Formula, Space group, Method, Remark, Result, observed
orthorhombic LaGe, Pnma, r2SCAN meta-GGA, -, D_calc 6.51 g/cm3; formation energy with respect to competing phases 14 meV per atom; cohesion energy 4.83 eV/atom; DOS(EF) 0.74 per eV per atom, -
chalcopyrite CuAlS2, I-42d, the RPA on the bulk modulus (on r2SCAN's orbitals), -, RPA bulk modulus 81 GPa, bulk modulus 94 GPa (chalcopyrite)
orthorhombic Al3Zr2, Fdd2, r2SCAN meta-GGA, -, K0 115 GPa, -
monoclinic Sn2AuLa, P21/m, r2SCAN meta-GGA, -, mean atomic volume 26.7 Å³/atom, -
cubic Ga8As7N, F-43m, r2SCAN meta-GGA, -, G-modulus 47 GPa; Young's modulus 117.3 GPa, -
orthorhombic La2CoO4, Cmce, spin-polarised G0W0@HSE06 (with r2SCAN+U's spin-orbit coupling added), -, "energy separation between spin-up and spin-down conduction band minima from one-shot GW on HSE06 with spin-orbit interaction 0.00 eV; SOC-corrected G₀W₀ bandgap (HSE06 starting point) 3.47 eV; energy of the lowest unoccupied d state above the CBM (G0W0 on HSE06, with SOC) 0.36 eV", -
In2Cr3O8, C2/m, HSE06 hybrid DFT, the magnetic order is undecided, maximum local magnetic moment 2.43 μB; magnetization 0.00 T; energetic preference for ferromagnetism over the lowest-lying alternative ordering -20 meV per magnetic atom, -
cubic Ga2Nb3C, P4132, r2SCAN meta-GGA, -, magnetic moment per atom 0.00 μ_B/atom, -
cubic PbCs2Cl6, Fm-3m, r2SCAN+rVV10, -, formation energy per atom -1.69 eV/atom, -
tetragonal SnMg2GeP4, I-4, HSE06 hybrid DFT, -, calculated minimum direct energy gap 2.27 eV, -
hexagonal Sc2O2S, P63/mmc, DD-r2SCANH, -, calculated E_gap 3.60 eV, -
CrB-type GaLa, -, r2SCAN meta-GGA, -, calculated E_gap 0.00 eV, -
monoclinic YSb3Se6, P21/m, HSE06 hybrid DFT, -, calculated E_gap 1.02 eV, -
tetragonal Co5Fe2Si, P4/mmm, r2SCAN meta-GGA, -, magnetic moment per atom 1.80 μ_B/atom, -
cubic Co20V3B6, Fm-3m, r2SCAN meta-GGA, -, G-modulus 117 GPa; Young's modulus 301 GPa, -
tetragonal La3Si2, P4/mbm, r2SCAN meta-GGA, -, K0 58 GPa, -